Calculated properties

| formula | space group | case | functional | volume [A^3/atom] |
|---|---|---|---|---|
| La4NiPdSn8 | Cm | - | PBEsol | 25.8 |
| GaNCl | C2/m | - | rVV10 | 26.3 |
| V3Mn2ReCo3Pt3 | P-1 | -0.75% biaxial strain in the (100) plane | PET-OMat-S (machine-learned potential) | 12.7 |
| TiOsFeAl | F-43m | +2.4% (001) biaxial strain | OFR2 | 13.5 |
| Pd2AgCu2In | P-6m2 | P = 12 GPa | PET-OMat-S (machine-learned potential) | 14.4 |
| In3BAs4 | Cm | - | r2SCAN | 24.3 |
| Al4InGaP4As2 | Cm | uniaxial strain ∥ [001]: +3% | r2SCAN | 22.4 |
| Ti3Se5 | C2/c | - | r2SCAN | 20.9 |